Computed values

Within r2SCAN+rVV10, a single tantalum adatom on copper (100) subjected to 1.5% in-plane biaxial compression (remark: functionals disagree on its spin) is found to have a distance to the nearest Cu atom (at the easiest hop's saddle) of 2.34 Å, a height above the clean surface's outermost atom (at the easiest hop's saddle) of 1.72 Å, a Bader charge (at the easiest hop's saddle) of 0.62 e and a magnitude of its Hirshfeld spin moment (at the easiest hop's saddle) of 1.84 μB.